Q: What does PET-OMat-S (machine-learned potential) give for a neutral Zn-on-Te antisite (site 1 of 2) in Zn7S5Te2 in Cm (28-atom cell, from the pure elements)?
A: The formation enthalpy is 3.1 eV.

Task: estimate the PBEsol result for a neutral Sn interstitial in Sn3Sb4 in P-43m (28-atom cell, Sb-rich).
Answer: formation enthalpy 0.5 eV

Task: estimate the HSE06 result for a neutral Al vacancy (site 4 of 4) in InGa2Al4N7 in R3m (42-atom supercell, referenced to the pure elements) (remark: doubtful: it includes the strain energy of another functional's geometry).
Answer: formation enthalpy 9.7 eV

Q: What does PBEsol give for the neutral Te self-interstitial in Ge7S2SeTe4 in Cm (42-atom supercell, referenced to the pure elements)?
A: The formation enthalpy is 2.1 eV.

Q: What does HSE06 give for a neutral Bi vacancy in BiAs3 in R-3m (32-atom cell, As-rich) (remark: doubtful: it includes the strain energy of another functional's geometry)?
A: The formation enthalpy is 1.4 eV.

Q: What does r2SCAN+D3(BJ) give for a neutral Ta-on-Nb antisite in TaNb2WS8 in Imm2 (24-atom cell, from the pure elements) (remark: doubtful: the cells may differ in a second way, such as a distortion that only some of them made, so their differences needn't come from the stated change)?
A: The formation enthalpy is -0.1 eV.

Task: estimate the AM05 result for a neutral H interstitial in RbKI2O6 in Pm (30-atom cell, from the pure elements) (remark: doubtful: it includes the strain energy of another functional's geometry).
Answer: formation enthalpy 2.4 eV

Task: estimate the HSE06 result for a neutral O vacancy (site 12 of 12) in VNb4O12 in P1 (34-atom cell, from the pure elements) (remark: doubtful: it includes the strain energy of another functional's geometry).
Answer: formation enthalpy 4.7 eV

Task: estimate the r2SCAN result for a neutral Sc vacancy (next to 2 Ge, 3 Se and 1 Te) in Sc4GeTeSe2 in P2/m (32-atom cell, from the pure elements).
Answer: formation enthalpy 2.2 eV

Task: estimate the HSE06 result for a neutral Pd vacancy (next to 12 Pd) in MnPd7 in Fm-3m (Pd-rich environment, 32 atoms per supercell) (remark: not the ground state; doubtful: it includes the strain energy of another functional's geometry).
Answer: formation enthalpy 1.4 eV

Q: What does MS2 give for a neutral Mg-on-Pb antisite (next to 3 S and 3 Se) in Mg2Pb3S4Se in C2/m (30-atom cell, from the pure elements) (remark: doubtful: it includes the strain energy of another functional's geometry)?
A: The formation enthalpy is -1.6 eV.

Task: estimate the r2SCAN+D3(BJ) result for a neutral In vacancy (site 2 of 4) in In4Ga4Se7Te in P1 (32-atom supercell, referenced to the pure elements).
Answer: formation enthalpy 3.1 eV

Q: What does r2SCAN give for a neutral Te-on-Mo antisite defect (site 1 of 3) in TaMo3Se6Te2 in Cm (24-atom supercell, referenced to the pure elements) (remark: doubtful: it includes the strain energy of another functional's geometry)?
A: The formation enthalpy is 4.3 eV.

Task: estimate the PET-MAD-S 1.6 (machine-learned potential) result for a neutral Al vacancy in Ca3AuAl3Ge2 in P31m (27-atom supercell, referenced to the pure elements).
Answer: formation enthalpy 1.1 eV

Task: estimate the MACE-MPA-0 (machine-learned potential) result for a neutral Cu interstitial in Y2ScN3 in Cmc21 (36-atom cell, from the pure elements) (remark: doubtful).
Answer: formation enthalpy 2.4 eV

Q: What does LDA give for a neutral Pb vacancy (site 5 of 5) in Pb5CdSe3Te3 in Pmm2 (24-atom supercell, referenced to the pure elements) (remark: doubtful: it includes the strain energy of another functional's geometry)?
A: The formation enthalpy is 1.9 eV.